{"formula": "single nickel adatom on iridium (111) subjected to 3% in-plane biaxial compression", "xc": "r2SCAN+rVV10", "shortest distance to an Ir atom at the transition state of the lowest-barrier hop [angstrom]": 2.36, "vertical distance above the clean surface's outermost atom at the saddle of the minimum-barrier hop [angstrom]": 1.95, "QTAIM (Bader) charge at the saddle point of the lowest-barrier hop [e]": 0.37, "magnitude of the adatom's Hirshfeld magnetic moment (spin only) at the easiest hop's transition state [μB]": 0.93}